Task: estimate the SevenNet-l3i5 (machine-learned potential) result for ordered Zr₀.₅Ti₀.₅Si in Pmn2₁.
Answer: bulk elastic modulus 143 GPa